Calculated properties

Crystal & Space group & System & Method & Remark & Result \\
\hline
a Si dangling bond (backed by one Ge, one O and one Si) near the interface of HfO2/SiO2 on Si0.75Ge0.25(001) strained to Si & - & 0.6 Å into the Si0.75Ge0.25 from interface 1, the upper (001) face of Si0.75Ge0.25 against SiO2, total charge 0, reaction: Si-F + H2O → Si-OH + HF & r2SCAN & one path at one site in one model; more than one step, with one saddle converged; not checked against measurements & activation energy of the forward reaction 3.20 eV; reverse reaction barrier 1.33 eV \\
the gas-phase oxidative addition Ru(C6H6) + CH3OH → RuH(C6H6)(CH3O) & - & - & transition-state theory with Eckart tunneling on CCSD(T)//ωB97X-D3(BJ) (ωB97X-V for some structures) & the same calculation in ωB97M-V missed its lab check on rates; needs a change of spin, so may be far slower; may be far slower at low pressure; its basis overbinds saddles with such heavy atoms, so the barrier is probably too low & log10 of the high-pressure-limit rate constant (cm³ molecule⁻¹ s⁻¹) for the singlet pathway at 100 °C -11.7; log10 of the high-pressure-limit rate constant (cm³ molecule⁻¹ s⁻¹) for the singlet pathway at 200 °C -12.3; log10 of the high-pressure-limit rate constant (cm³ molecule⁻¹ s⁻¹) for the singlet pathway at 300 °C -12.7; log10 of the high-pressure-limit rate constant (cm³ molecule⁻¹ s⁻¹) for the singlet pathway at 400 °C -12.9 \\
non-crystalline InGaZnO$_4$ & - & In atom (bonded to 5 O; 3.83 Å from the defect) at interstitial H (charge +1; as a hydroxyl; nearest metals In at 2.4 Å, In at 2.6 Å, Ga at 2.9 Å, In at 3.0 Å and Ga at 3.1 Å) & LAK on r2SCAN geometries & such values missed their lab check, which had only other elements; a learned potential made the glass & ¹¹⁵In quadrupolar coupling constant C_Q 187 MHz \\
the reaction Ru(MeCp)* + H* → Ru* + MeCpH* on Ru(0001) & - & MeCpH: 1-methylcyclopentadiene & r2SCAN+rVV10//rev-vdW-DF2 & this method puts whole depositions too far uphill & reaction energy for separately adsorbed reactants and products 0.74 eV \\
amorphous In-Ga oxide (In:Ga = 3:1) & - & Ga atom (bonded to 4 O; 2.39 Å from the defect) at interstitial H (charge -1; as H on metal; nearest metals In at 1.8 Å, In at 2.0 Å, Ga at 2.4 Å, In at 2.9 Å and In at 3.5 Å) & r2SCAN & not checked against measurements; a learned potential made the glass; usually not the lowest form at this charge; includes a lasting rearrangement of the glass; without the cell's charged background, about 0.2 eV higher per unit of positive charge; with the core hole its sign may differ & initial-state ΔBE(Ga 1s) vs. the Ga mean in the defect-free film 0.23 eV; initial-state gallium 1s core-electron binding energy minus that of the same atom without the defect 0.13 eV \\
gaseous BaH2 & - & name: barium dihydride & ωB97X-D3(BJ) & - & harmonic vibrational wavenumber (mode 1 of 3, in increasing order) 376 cm⁻¹; harmonic vibrational wavenumber (mode 2 of 3, in increasing order) 1093 cm⁻¹; harmonic vibrational wavenumber (mode 3 of 3, in increasing order) 1170 cm⁻¹ \\
hydroxylated (-111) surface of monoclinic ZrO$_2$, with 4.5 bridging OH groups per nm² & - & dicarbonyl(methylcyclopentadienyl)(nitrosyl)molybdenum adsorbed, 1.33 nm² cell & transition-state theory on HSE06-D3(BJ)//r2SCAN+rVV10 & not checked against measurements & Arrhenius activation energy E$_a$,des for desorption of the intact molecule, T = 250 °C 1.11 eV; decadic logarithm of the molecular desorption rate constant in s⁻¹ at 150 °C 5.7; decadic logarithm of the molecular desorption rate constant in s⁻¹ at 250 °C 8.2; decadic logarithm of the molecular desorption rate constant in s⁻¹ at 350 °C 9.9; decadic logarithm of the molecular desorption rate constant in s⁻¹ at 450 °C 11.1 \\
Ti$_2$CN & I4$_1$/amd & $\mathrm{Co_{C}}$ defect, an ordered alloy & r2SCAN & - & q$_{Bader}$(Co) -1.23 e; local magnetic moment on Co 0.0 Bohr magnetons; Ω$_{rel}$ 7.0 Å³; closest Co-Ti contact 2.23 Å \\
titanium carbide & Fm-3m & vacancy-mediated W diffusion, on Ti's site, paired with a vacancy of Ti & r2SCAN & not checked against measurements; a lower, disordered structure isn't counted & impurity–vacancy binding energy (positive if attractive) -0.19 eV \\
OH-terminated amorphous SiO$_2$ (4.1 OH nm⁻²) & - & inhibitor layer of (dimethylamino)dimethyl(3,3,3-trifluoropropyl)silane (bound by SiMe2(C2H4CF3)(NMe2) + H* → SiC5H10F3* + C2H7N), 1.45 nm² cell & optB88-vdW//r2SCAN+rVV10 & r2SCAN+rVV10 missed its lab check on layers' densities and losses; one patch of a glass that a learned potential made; the slab has a lower form & ΔE$_{rxn}$ per added molecule, 0 → 0.7 nm⁻² -1.36 eV; ΔE$_{rxn}$ per added molecule, 0.7 → 1.4 nm⁻² -1.32 eV; ΔE$_{rxn}$ per added molecule, 1.4 → 2.1 nm⁻² -1.20 eV; ΔE$_{rxn}$ per added molecule, 2.1 → 2.8 nm⁻² -0.77 eV \\
an isolated pair of neutral B and Ta atoms & - & lowest electronic state found, head-on collision, by centre-of-mass energy & scalar-relativistic PBE0 & not checked against measurements; lacks spin-orbit coupling, which matters here & distance of closest approach at 1 eV 1.471 Å; distance of closest approach at 3 eV 1.396 Å; distance of closest approach at 10 eV 1.246 Å; distance of closest approach at 30 eV 1.049 Å; distance of closest approach at 100 eV 0.817 Å; distance of closest approach at 300 eV 0.611 Å \\
wurtzite AlN & P63mc & As on N's site, charge +3, spin 1/2, about C1 symmetry, nucleus: Al with 4 N at 1.87 to 1.97 Å, 3.13 Å from the atom with the most spin & PBEsol on HSE06 geometries & - & ²⁷Al nuclear quadrupole coupling constant (NQCC) 8.00 MHz; ∫(ρ↑ − ρ↓) dV over the atom's Voronoi cell 0.005 electrons \\
CHOH(ads) → HCO(ads) + H(ads) on Si-terminated IrSi(011) (axes b < a < c) & - & - & harmonic transition-state theory on rev-vdW-DF2 & this method missed its lab check on barriers & log10 of the rate constant of the forward reaction in s⁻¹ at 200 °C 7.4; log10 of the rate constant of the forward reaction in s⁻¹ at 300 °C 8.3; log10 of the rate constant of the forward reaction in s⁻¹ at 400 °C 8.9; log10(k$_{rev}$/s⁻¹) at 300 °C, per site at unit coverages 1.4 \\
the aqueous equilibrium [ZrF6]²⁻ + F⁻ ⇌ [ZrF7]³⁻ & - & - & r2SCAN-D4/SMD//B3LYP-D4 with no outer waters & the same calculation in ωB97M-V/SMD missed its lab check; the method's mean absolute error on like measurements is 8.8 log units & log10 of the association constant at 25 °C -1.2 \\
bare Ru(0001) surface versus a methylated amorphous SiO$_2$ surface used to model SiOCH, with 2.8 Si-CH$_3$ and 1.4 OH per nm² & - & initial uptake of tricarbonyl(2,3-dimethylbutadiene)ruthenium after the inhibitor acetylacetone (enol) (100 Pa; a full layer wherever it stays), precursor at 10 Pa & transition-state theory on optB88-vdW//r2SCAN+rVV10 (no better than guessing on published processes) & r2SCAN+rVV10 missed its lab check on sticking probabilities; first steps on ideal surfaces, not a film's selectivity; one patch of a glass that a learned potential made; the limits are for a further step that takes 1 s or no time; the slab may have a lower form; this approach missed its lab check on selectivity; uptake on Ru(0001) may be too high; uptake on SiOCH may be too low & lower bound on log10 of the ratio of uptake rates, Ru(0001) to SiOCH, at 250 °C -5.5; lower bound on log10 of the ratio of uptake rates, Ru(0001) to SiOCH, at 350 °C -4.6; upper limit of the common logarithm of the uptake rate on Ru(0001) divided by that on SiOCH, 250 °C -3.7; upper limit of the common logarithm of the uptake rate on Ru(0001) divided by that on SiOCH, 350 °C -2.1 \\
hydroxylated (-111)-oriented monoclinic HfO$_2$ surface with 2.3 × 10¹⁴ terminal and 2.3 × 10¹⁴ bridging OH per cm² & - & band of the bend of OH bonded to Hf (one mode per cell) at the reacting site before the step O-H* + MoO2Cl2 → O-MoO2Cl* + HCl, 1.3 nm² cell & PBEsol & such values missed their lab check in r2SCAN+rVV10 & harm. freq. 689 cm⁻¹ \\
4H-silicon carbide & - & $\mathrm{Co_{Si}}$ defect, 4H polytype, hexagonal (h) Si site, charge -2, 3 unpaired electrons, no free-carrier scattering, 1e20 defects/cm³, averaged over directions & r2SCAN + T-matrix and Boltzmann transport & this method missed its lab check on dopants that give free carriers; the defect's scattering is probably a little low; leaves out scattering by the defect's spin or reorientation & lattice thermal conductivity at 300 K with defect scattering from force-constant changes only 298 W m⁻¹ K⁻¹ \\
OsBr + Br channel of gas-phase OsBr$_2$ dissociation & - & - & B2GP-PLYP-D3(BJ)//ωB97X-D3(BJ) & not checked against measurements; includes a large, rough spin-orbit shift & energy required to break the bond at T = 0 K 3.56 eV \\
the aqueous reaction Si(OH)3(CH=CH2) + H2O → CH2(=CH2) + Si(OH)4 & - & undissociated molecules at 1 mol/L in pure water, no explicit solvent & ωB97M-V/C-PCM//B3LYP-D4 & checked against only a few measurements & Gibbs free energy of reaction at 25 °C -109.3 kJ mol⁻¹ \\
diamond cubic silicon & Fd-3m & $\mathrm{C_{Si}}$–$\mathrm{Ga_{Si}}$ center, charge -1, C3v symmetry, local vibrational mode: the 2nd highest of 2 & r2SCAN & - & harmonic isotopic shift Δν relative to ¹²C on ¹³C labeling of the defect's C atom -14.0 cm⁻¹ \\
clean (110) facet of Mo & - & reaction Ru(tmm)(CO)3 → Ru(tmm)(CO)3* (between the inhibitors; Ru(tmm)(CO)3 = tricarbonyl(trimethylenemethane)ruthenium) at a full inhibitor layer of (dimethylamino)trimethylsilane (bound by SiMe3(NMe2) → SiC5H14N* + ½ H2; 2.0 per nm²), 1.54 nm² cell & rev-vdW-DF2//r2SCAN+rVV10 & not checked against measurements; its electronic state is in doubt; the inhibitors move aside, over an unknown barrier; the top may be a constrained point on the way into the layer & surface reaction barrier starting from the adsorbed state 0.75 eV \\
surface decomposition of MoF$_2$* to MoF* + F* on the Si termination of Mo$_3$Si(110) & - & - & RPBE//rev-vdW-DF2 & this method puts whole depositions too far uphill & reaction energy for separately adsorbed reactants and products -0.54 eV \\
In-Ga-Zn oxide (amorphous, 1:4:1 metal atomic ratio) & - & H atom (neighbours Ga at 1.87 Å (which has 4 O); nearest O at 2.55 and 2.75 Å; H at 0.908 Å) at an O vacancy holding two H (charge +1; as H2; the missing O was bonded to 1 In and 2 Ga; nearest metals Ga at 2.1 Å, In at 2.5 Å, Ga at 2.6 Å, Ga at 2.9 Å and Ga at 3.4 Å) & HSE06 on r2SCAN geometries & not checked against measurements; a learned potential made the glass; this form is never the stable one in HSE06 & A$_{iso}$(¹H) 270 MHz; smallest-magnitude principal value of the ¹H hyperfine tensor 258 MHz; ¹H hyperfine coupling tensor principal component (intermediate in magnitude) 260 MHz; largest-magnitude principal value of the ¹H hyperfine tensor 292 MHz \\
(100) surface of HfF$_4$ with one extra HfF$_4$ unit & - & reaction Hf(C2H5)* + 3 F* → HfF3(C2H5)(g) at the added Hf atom (originally bonded to 6 F), 1.52 nm² cell & HSE06-D3(BJ)//r2SCAN+rVV10 & not checked against measurements & energy cost of releasing the etch product from the surface into the gas phase 1.69 eV \\
Ce-doped polar orthorhombic HfO$_2$ (Pca2₁) with Ce on 6.25% of cation sites & - & (111) film at -1% biaxial strain, one quasi-random Hf30Ce2O64 cell, lowest unconstrained path found for polarization reversal in 32 formula units & HSE06 on r2SCAN+rVV10 geometries & - & computed VBM–CBM gap (at the transition state) 4.08 eV \\
clean α-Al$_2$O$_3$(0001) & - & surface O atom (bonded to 2 Al, and to Si of the adsorbate; 0.1 Å above the adsorbate-free surface's top heavy atom; one of 3 alike) beside reacted SiBr4 (split into Br3Si (on Al and O) and Br (on Al)), coverage 0.73 per nm² & PBEsol ΔSCF on r2SCAN+rVV10 geometries & its lab check passed, but had no case like this; other products may be lower & O 1s BE (vs. E$_{vac}$ of the adsorbate-free surface, one-point calibration to experiment) 536.89 eV; XPS chemical shift of O 1s from the substrate component 1.43 eV \\
MgO & Fm-3m & As migration by the interstitial mechanism, path: the lowest for long-range travel, charge +3 & r2SCAN & not checked against measurements & activation barrier for hopping 1.90 eV; activation volume for migration (positive when the barrier increases with pressure) 4.1 Å³; strain derivative of the migration barrier for biaxial strain in the (001) plane (tensile positive), minimum over orientations -259 meV/%; rate of change of the diffusion barrier with equibiaxial tensile strain in the (001) plane, highest value over orientations 41 meV/%; min. dE_m/dε over orientations (uniaxial stress ∥ [110], tensile ε > 0) -157 meV/%; highest change in migration barrier per unit tensile strain over all orientations, uniaxial stress along [110] 19 meV/% \\
TiO$_2$ in the α-PbO$_2$ structure with 6 Ti replaced by Ge in a cell of 8 formula units & - & one quasi-random cell, stress-free & LDA & the same calculation in r2SCAN+rVV10 missed its lab check; these methods wrongly put other TiO2 phases below rutile; the α-PbO2-type cell's phonons weren't tested & E − E$_{rutile}$ 12.7 meV per formula unit \\
rutile TiO$_2$ with 2 Ti replaced by Zn and 2 oxygen vacancies in a supercell of 8 formula units & - & lowest arrangement found, stress-free, space group P1, the ideal rutile cell's axes a ≤ b & LDA & not checked against measurements; the rutile cell is probably only metastable; undoped rutile TiO2 comes out much too soft; includes local shifts around the defects & average a-axis polar displacement of titanium atoms 0.004 Å; avg. Ti polar shift ∥ b 0.117 Å; average polar shift of Ti in the c direction 0.129 Å \\
gaseous Si(iBu)F & - & name: fluoro(isobutyl)silicon & ωB97M-V//ωB97X-D3(BJ) & not checked against measurements & adiabatic IP 8.21 eV \\
Ti substituting for Ru at the metastable form of the coincidence interface of RuAl(110) with O-terminated α-quartz SiO2(0001) & - & substituting for Ru 0.5 Å from the interface plane, one solute atom per 1.26 nm², matched at 10:6 surface cells, rotated by 0°, SiO2 strained by 1.1% and -1% & r2SCAN & not checked against measurements; an idealized interface, with no sites tried inside the SiO2; the partner has distorted; the clean interface may be only metastable; the host has moments that may be an artifact; the interface was relaxed in a higher electronic state & E$_{seg}$ relative to a substitutional site in bulk RuAl (negative if bound) -3.60 eV \\
surface decomposition of SiH$_2$F* to SiH$_2$* + F* on the Si termination of CoSi$_2$(111) & - & - & harmonic transition-state theory on r2SCAN+rVV10//rev-vdW-DF2 & the same calculation in rev-vdW-DF2 missed its lab check on barriers & log10 of the rate constant of the forward reaction in s⁻¹ at 200 °C 8.5; log10 of the rate constant of the forward reaction in s⁻¹ at 300 °C 9.1; log10 of the rate constant of the forward reaction in s⁻¹ at 400 °C 9.6; log10(k$_{rev}$/s⁻¹) at 300 °C, per site at unit coverages 9.0 \\